DFT results

compound	case	theory	remark	result
antipolar Pbca-HfO₂ with 3.12% of the host cations replaced by magnesium and 3.12% by tungsten	fully relaxed, single Hf₃₀MgWO₆₄ SQS	DFT-PBEsol	not checked against measurements	total energy difference with respect to the polar Pca2_1 polymorph -16.5 meV per formula unit
aqueous cleavage of the Si-N bond of Si(OPO(OH)2)(OH)2-NHSiH3 (a cluster model of nitride in phosphoric acid) by two HF	3 more waters included explicitly, 1 mol dm⁻³ etchant with its components already associated, proceeds associatively	ωB97M-V/SMD//B3LYP-D4	this method missed its lab check	ΔG of the reactant complex vs. separated reactants (25 °C) -5.1 kJ mol⁻¹; Gibbs free energy of the first transition state (Si-F bond formation) relative to the separated reactants at 25 °C 24.2 kJ mol⁻¹; ΔG(INT1, adduct) at 25 °C relative to separated reactants -3.5 kJ mol⁻¹; relative Gibbs energy of TS2 (hydrogen transfer, 25 °C, separated reactants as zero) 2.0 kJ mol⁻¹; second-intermediate free energy referenced to the free reactants (adduct, 25 °C) -44.6 kJ mol⁻¹; ΔG(TS3, Si–N cleavage) vs. separated reactants at 25 °C -25.4 kJ mol⁻¹